DFT results

Formula	System	Method	Remark	Mean bond length ⟨r⟩ of the stretching bonds [angstrom]
hydroxylated α-cristobalite SiO2(101) (single silanols, 4.9 OH/nm²)	band of the symmetric N-C stretch of CH3 bonded to N (mixed with the torsion of OH bonded to Si; the lower in wavenumber of 2 such; one mode per cell) at the reacting site after the step O-SiMe3* + SiH(NMe2)3 → O-SiH(NMe2)2* + SiMe3(NMe2) (earlier: SiMe3(NMe2) binds at O-H and loses NMe2 as HNMe2), in-plane cell area of 1.6 nm²	rev-vdW-DF2	the product may have lower forms	1.472